Computed values

- Ag5PdSe5 in C2/m, monoclinic: r2SCAN states at the Fermi level 0.35 per eV per atom
- ScNi2Rh in P4/mmm, tetragonal: r2SCAN states at the Fermi level 0.70 per eV per atom
- Ce5Th3N8 in R-3m: r2SCAN states at the Fermi level 0.75 per eV per atom
- Ru5InSi4 in P4/mmm, tetragonal: r2SCAN states at the Fermi level 0.20 per eV per atom
- La2Au3Zn6 in P-62m: r2SCAN states at the Fermi level 0.45 per eV per atom
- SrCaSn6 in P4/mmm, tetragonal: r2SCAN states at the Fermi level 0.24 per eV per atom
- HfPd5Ge in P4/mmm, tetragonal: r2SCAN states at the Fermi level 0.20 per eV per atom
- Ca3Pd2Ga9 in Immm, orthorhombic: r2SCAN states at the Fermi level 0.27 per eV per atom